crystal	functional	incompressibility [GPa]
anti-Th3P4-type La4Bi3	r2SCAN meta-GGA	51